Computed values

According to RPBE, a defect pair of F at an interstitial site and Al at a substitutional site in Ge-I (experimental lattice constant, charge state 0, C1 symmetry (close to Cs)) (remark: the cell may be too small) has a bond length Al-F (at the defect, 64-site cell, one k-point) of 1.774 Å.